First-principles data

FeNi2Te3 (R-3c) by DFT-LDA (remark: doubtful: it includes the strain energy of another functional's geometry) => energy of mixing from FeTe and NiTe in the P63/mmc structure 32.08 meV/atom